Computed values

compound & symmetry & case & theory & formation energy [eV per atom] & lab value \\
\hline
Co1 H3 Mg1 & Pnma & - & r²SCAN & -0.21 & - \\
YRe2Si2C & P4/mmm & - & r²SCAN & -0.39 & - \\
CaZr(BO3)2 (calcium zirconium borate) & P6_3/m & - & r²SCAN & -3.15 & - \\
Al1 Co4 Sn1 Zr2 & P4/mmm & - & GGA-PBE & -0.45 & - \\
F2 K1 Li1 & I-42d & - & r²SCAN & -3.00 & - \\
S8 Ta5 & P2/m & spin polarisation off & r²SCAN+rVV10 & -1.22 & - \\
normal spinel magnesium orthotitanate & Fd-3m & - & r²SCAN & -3.16 & formation enthalpy -2164 kJ/mol (298 K) \\
C1 P1 U2 & P6_3/mmc & - & r²SCAN & -0.61 & - \\